Computed values

We ran r²SCAN+rVV10 on a single Ti adatom at a close-packed step of Pt(100) (remark: this method missed its lab check on barriers; the adatom is metastable, as it's lower once it enters or rearranges the surface) and found that its migration barrier along the step bottom, by hopping is 0.953 eV.
When HCl/4H-SiC(112̄0) at 7.5 HCl nm⁻², from the clean surface (periodic surface cell, 1.07 nm² in area) is calculated with r²SCAN+rVV10, the mean QTAIM (Bader) atomic charge of added Cl bonded to 1 Si is -0.78 e and the mean bonded Cl-Si interatomic distance, added Cl attached to 1 Si is 2.070 Å.
When LaCu2Si2 [I4/mmm] is calculated with PBEsol + Boltzmann transport (remark: the same calculation in r2SCAN missed its lab check), the electrical resistivity due to phonon scattering at 673 K, current along a is 28.8 μΩ cm, the ρph along the c axis at 673 K is 27.5 μΩ cm and the ρph,avg at 673 K (average over directions) is 28.4 μΩ cm.
We ran r2SCAN meta-GGA on Y impurity in TiSi₂ [No. 70] (rich limits from the elemental reference phases or the onset of spontaneous vacancy formation, neglecting secondary compound phases) (remark: this method missed its lab check; this route is in doubt) and found that its equilibrium activation energy Q for diffusion via Ti vacancies in the Ti-rich limit, measured from its lowest-energy site is 8.32 eV and its activation energy for Ti-vacancy-mediated diffusion at equilibrium under Si-rich conditions, referenced to the most stable site is 5.92 eV.
When the aqueous cleavage of the Si-Si bond of SiF3-SiH2CH3 (a cluster model of carbon-doped silicon) by water (3 further explicit waters, in pure water, associative path) is calculated with r²SCAN-D4/SMD//B3LYP-D4 (remark: this method missed its lab check), the relative Gibbs energy of the pre-reactive complex (25 °C, separated reactants as zero) is 19.0 kJ/mol, the ΔG_TS1 relative to the sum of the isolated reactants (Si–O bond making, T = 25 °C) is 22.5 kJ/mol, the Gibbs free energy of the first intermediate (adduct) relative to the separated reactants at 25 °C is 12.2 kJ/mol, the free energy of the second transition state (formation of the Si–O bond) relative to the isolated reactants at 25 °C is 44.3 kJ/mol, the ΔG(separated reactants → adduct Int2) at 25 °C is 37.2 kJ/mol and the Gibbs energy of the third transition state relative to the separated reactants (Si-Si breaks and H transfer, 25 °C) is 110.6 kJ/mol.
When an extra La atom in amorphous SiOₓ with x = 1.75 (mean over cells' lowest sites) is calculated with PBEsol on r²SCAN geometries (remark: not checked against measurements; the glass is a bond-switching model), the trap level Et − Ev (+3/+1) is 0.78 eV and the trap level Et − Ev (+1/0) is 3.38 eV.
We ran rev-vdW-DF2 on the band of the Ru-N stretch of NH bonded to N and Ru (one mode per cell) at the reacting site after the step O-Ru(EtCp)* + N2H4 → O-Ru(NHNH2)* + EtCpH (earlier: Ru(EtCp)(dmpd) binds at O-H and loses dmpd as Hdmpd; dmpd = 2,4-dimethylpentadienyl) on (101) surface of α-cristobalite SiO₂ with 4.9 Q³ silanols/nm² (computational cell 1.6 nm² in area) (remark: such values missed their lab check in r2SCAN+rVV10; the product may have lower forms; less sure, as it couples to atoms that were held) and found that its wave number (harmonic) is 508 cm^-1.
We ran r2SCAN meta-GGA on the Sn-B pair (Sn(Ga)–B(Ga)) in zinc-blende GaAs (charge +1, Cs symmetry, local vibrational mode: the 2nd highest of 3) and found that its wave number within the harmonic approximation is 498 cm^-1, its ω_harm (64-site cell, 1 k-point) is 506 cm^-1 and its harmonic wavenumber ν̃ after ¹¹B → ¹⁰B isotope substitution of the defect boron atom is 521 cm^-1.
We ran RPBE on r²SCAN geometries on an Zr atom inserted into amorphous W₃₆Si₁₄N₅₀ (relaxation started from the biggest holes in the network, averaged over sites) (remark: not checked against measurements; a learned potential made the glass) and found that its formation energy in the Zr-rich limit (bulk Zr reference) is -1.87 eV.
When the reactant complex of the gas-phase ligand exchange Cu(P(CH3)3)(acac) + SiH2Cl2 → Cu(P(CH3)3)Cl + SiH2ClOC(CH3)(CHC(CH3)(O)) (singlet; acac: acetylacetonate) is calculated with ωB97X-D3(BJ), the Si–O distance (bond formed in the reaction) is 2.00 Å and the Si-O Mayer bond order (bond formed by the reaction) is 0.46.
When CF₂ adsorbate on non-crystalline Ta₂O₅ with an areal density of 4.7 OH groups per nm² (coverage 0.79 × 10¹⁴ cm⁻², molecular state) is calculated with ωB97M-V//r²SCAN+rVV10 (remark: not checked against measurements; one small patch, and a learned potential made the glass; the surface is metastable, as it has a lower form; at best metastable, as a reacted form is lower in r2SCAN+rVV10; a bond of the surface opens), the adsorption energy (negative if bound) is -1.17 eV.
When CH3 adsorbed on Al/Rh-terminated RhAl(110) precovered with 9.9 Al per nm² (1.01 nm² cell) is calculated with rev-vdW-DF2 (remark: this method missed its lab check on clean surfaces), the adsorption energy E_ads (negative = bound) is -2.81 eV and the coverage-induced change in adsorption energy from the clean surface (positive if weaker) is -0.88 eV.
We ran HSE06 + one-dimensional multiphonon theory on substitutional Ni on the Zr site in baddeleyite (ZrO₂) (net magnetization 1 μB (q = +1), 2 μB (q = 0)) (remark: the same atoms are lower as another defect; the host also self-traps holes; such values missed their lab check badly, and real capture can be far faster) and found that its direct MPE hole capture cross section at room temperature (initial charge 0) is 2.5e-16 cm², its direct MPE hole capture cross section at 150 K (initial charge 0) is 3.1e-16 cm², its direct MPE hole capture cross section at 450 K (initial charge 0) is 2.2e-16 cm², its nonradiative hole capture coefficient at room temperature, direct multiphonon emission, for a centre initially in charge state 0 is 1.6e-09 cm³/s and its thermal activation energy of σp near 300 K, hole capture by the defect in charge state 0 is -0.01 eV.
We ran ωB97M-V/SMD//B3LYP-D4 on the aqueous-phase attack of the H₂PO₄⁻ ion that cleaves the Si–N bond of Si(NHSiH₃)(NH₂)₂-NH₂ (a cluster representing silicon nitride) (3 added explicit waters, c(etchant) = 1 mol/L, along the associative path) (remark: this method missed its lab check) and found that its relative Gibbs energy of the pre-reactive complex (25 °C, separated reactants as zero) is 13.7 kJ/mol, its ΔG_TS1 relative to the sum of the isolated reactants (Si–O bond making, T = 25 °C) is 29.0 kJ/mol, its Gibbs free energy change for forming the intermediate adduct from the separated reactants at 25 °C is -20.9 kJ/mol, its Gibbs free energy of TS2 (Si–N bond cleavage) relative to the separated reactants at 25 °C is -14.6 kJ/mol and its free energy of the product complex with respect to the isolated reactants at 25 °C is -53.9 kJ/mol.
When the reaction BH3(g) → BH2* + H* (dissociative adsorption) at neighbouring atoms of two dimers in one row (bare Si and bare Si) on 2×1 reconstruction of the clean Si(001) surface (slab model with a 2.36 nm² lateral cell) is calculated with HSE06-D3(BJ)//r²SCAN+rVV10 (remark: r2SCAN+rVV10 missed its lab check on barriers; a higher saddle may lie on the way; the path was followed in a higher electronic state; the saddle covers only a later part of the step; the saddle covers only part of the step), the reverse barrier height Eb,rev is 0.63 eV.
We ran RPBE on a single Pt adatom at a B step (with a triangular microfacet) of Ir(111) (remark: the same calculation in r2SCAN+rVV10 missed its lab check on metal adatoms) and found that its adsorption energy at the base of the step, with respect to an isolated atom (negative means binding) is -4.959 eV.